{"compound": "amorphous AlN with one added Cu atom", "system": "charge q = +1, E_F − E_VBM = E_g/2, mean of the per-cell minimum-energy sites", "method": "HSE06 on r²SCAN geometries", "remark": "not checked against measurements; a learned potential made the glass", "solution energy relative to a free Cu atom [eV]": -2.38}
{"compound": "reaction [WO2(C2H3O2)(OH)2(H2O)]⁻(aq) ⇌ [WO2(C2H3O2)(OH)3]²⁻(aq) + H⁺(aq)", "system": "ligand, in any protonation state: acetate", "method": "r²SCAN-D4/SMD//B3LYP-D4 with 12 explicit outer waters", "remark": "the same calculation in ωB97M-V/SMD missed its lab check; the method's mean absolute error on like measurements is 2.6 log units", "acidity constant pK_a at 25 °C": 7.3}